loss of H⁺ from [MoCl(H2O)5]²⁺ to form [MoCl(OH)(H2O)4]⁺ in aqueous solution / ωB97M-V/SMD//B3LYP-D4 with no outer waters and a literature proton hydration energy (remark: this method missed its lab check; the method's mean absolute error on like measurements is 4.1 log units) / acidity constant pK_a at 25 °C -1.0 / Δ_rG° at 25 °C -5.9 kJ mol⁻¹